Computed values

When a Zn substitutional on Si (ZnSi) in β-SiC (3C polytype, charge +1, spin 3/2, about Td symmetry, nucleus: Zn with 4 C at 2.07 Å, part of the defect, 2.07 Å from the atom with the most spin) is calculated with HSE06, the zinc-67 nuclear quadrupole coupling constant (NQCC) is 0.00 MHz, the net unpaired spin inside the atomic Voronoi polyhedron is 0.229 electrons, the l = 0 projected spin population in the atom's PAW sphere is -0.028 electrons, the spin-up minus spin-down p occupation in the atom's PAW sphere is 0.180 electrons and the d-projected spin magnetization within the atom's PAW sphere is 0.075 electrons.
We ran PBEsol + Landauer transport on Co at the Σ5 (001) twist grain boundary in fcc Cu (substituting for Cu, 1.56 solute atoms per nm²) (remark: the same calculation in r2SCAN missed its lab check on pure metals' clean boundaries; the functionals differ widely on the added resistance; what a magnetic solute adds depends strongly on the functional; may not be converged) and found that its RA of the spin-up channel alone is 0.324 fΩ m² and its spin-down specific resistance is 0.748 fΩ m².
We ran r2SCAN on r2SCAN+rVV10 geometries on a Cl atom (bonded to Si of the surface; one of 2 alike) of reacted NbCl5 (split into Cl3Nb (on Co and Si) and 2 × Cl (on Si)) on bare CoSi2(111) slab whose topmost trilayer is Si–Co–Si (coverage 0.91 per nm²) (remark: other products may be lower) and found that its atoms-in-molecules (AIM) charge on Cl in the ground state is -0.71 e, its Q_Bader of Cl (final state, incl. core-hole charge) is -0.06 e and its increase in the adsorbate's Bader electron population with the core hole (an overestimate of the charge transfer) is 0.48.
We ran r2SCAN ΔSCF on r2SCAN+rVV10 geometries on an N atom (in a molecule with no bond to the surface; bonded to 2 H and C; accepting an H bond from O, donating an H bond to O) of intact adsorbed tBuNH2 on α-cristobalite SiO2(101) with 4.9 single silanols per nm² (coverage 0.61 per nm²) (remark: not checked against measurements) and found that its core-level N 1s binding-energy shift (relative to N bonded to 2 H and C in gaseous tBuNH2) is 0.48 eV, its initial-state part of the N 1s shift (relative to N bonded to 2 H and C in gaseous tBuNH2) is 1.43 eV and its final-state (screening) part of the N 1s shift (relative to N bonded to 2 H and C in gaseous tBuNH2) is -0.95 eV.
We ran r2SCAN-D4//ωB97X-D3(BJ) on the gas-phase dissociative ionization YCl3(py) + e⁻ → YCl3⁺ + C5H5N + 2 e⁻ (py: pyridine) (remark: not checked against measurements) and found that its thermochemical threshold at 0 K is 11.94 eV.
We ran LAK on r2SCAN geometries on a Zn atom (neighbours O at 1.85 and 1.94 Å; H at 1.58 Å; nearest metal Zn at 2.88 Å; 1.58 Å from the defect) at an O vacancy with one H 2.0 Å away (charge -1; as H on metal; the missing O was bonded to 1 In and 3 Zn; the metals nearest to the vacant site are In at 1.6 Å, Zn at 1.9 Å, Zn at 2.1 Å, Zn at 2.6 Å and Zn at 3.3 Å) in amorphous indium zinc oxide with an atomic In:Zn ratio of 1:1 (remark: such values missed their lab check; a learned potential made the glass; it may ionize in a larger cell; metals trap two of the electrons, and in HSE06 such forms are almost never as stable as charge +1) and found that its ⁶⁷Zn quadrupolar coupling constant C_Q is 55.6 MHz and its electric field gradient asymmetry parameter is 0.48.
When interstitial Nb (Nb_{i}) diffusion in Ti2AlC [P63/mmc] is calculated with r2SCAN, the magnetic moment of Nb in the lowest-energy state is 0 Bohr magnetons, the relaxation volume Ω_rel of the lowest-energy state is 13.4 Å^3 and the minimum Nb-C distance in the ground state is 2.16 Å.
We ran DD-PBE0 on r2SCAN geometries on an additional antimony atom in the amorphous La2O3 matrix (Fermi level at mid-gap) (remark: not checked against measurements; a learned potential made the glass; this method may prefer other sites) and found that its lowest-energy charge state is 3 e.